Calculated properties

Ru₂PtNiAl₄ in P4/mmm, No. 123 / rev-vdW-DF2 (remark: doubtful: it includes the strain energy of another functional's geometry) / formation energy -0.79 eV per atom
SnSi2N4 in Pm, Cr substituting for Si (site 3 of 4), 1 in 8 / DFT-PBEsol (remark: doubtful: two programs disagree under PBEsol) / largest spin moment on one atom 1.707 μB
Mg4In2N in I41/amd, (110) surface, 7.7 Å film / DFT-PBEsol / work function 3.68 eV
Ta₂Mo₃(110) slab in P4/mmm, No. 123, 9.0 Å film / DFT-r2SCAN / surface energy 2.93 J/m²
UNI, 2D form / N12 / largest spin moment on one atom 1.992 μB
GaBAs2 in Fmm2, neutral As-on-Ga antisite (site 2 of 2), 32-atom cell / DFT-r2SCAN / mean outward shift of the defect site's first shell of neighbours 0.082 Å / largest shift of a host atom 0.278 Å
ordered AlP₀.₁₂₅As₀.₆₂₅Sb₀.₂₅ in Cm, No. 8, neutral missing Al atom (site 1 of 8), 32-atom cell / DFT-PBEsol (remark: doubtful) / net spin moment of the cell 0.255 μB / largest spin moment on one atom 0.029 μB
Fe₂TlSe₂(100) slab in I4/mmm, No. 139, 3.6 Å film / DFT-r2SCAN / net magnetic moment 1.26 μB per atom
WMn2Si in Fm-3m, (110) surface, 4.1 Å film / DFT-r2SCAN / net magnetic moment 1.00 μB per atom
K2Ca2SbBi in P4mm, neutral K vacancy (next to 1 Sb), 24-atom cell / B1WC (remark: doubtful: the run may have ended in a false, metastable or unconverged electronic or spin state) / calculated widest gap near the Fermi level 1.534 eV / net spin moment of the cell 0.499 μB / largest spin moment on one atom 0.052 μB
CsSiTe₃ in Cc, No. 9, I at the Te position (site 2 of 6), 1 in 24 / DD-r²SCANH / calculated widest gap near the Fermi level 1.441 eV / calculated gap between filled and empty levels 1.441 eV / net spin moment of the cell 1 μB / largest spin moment on one atom 0.360 μB
Pu₂Pd₂In(100) slab in P4/mbm, No. 127, 11.1 Å film / DFT (LDA) (remark: not the ground state) / density of states within about 0.2 eV of the Fermi level 3.954 states/eV per atom / spin polarisation near the Fermi level 83.21 % / largest spin moment on one atom 5.392 μB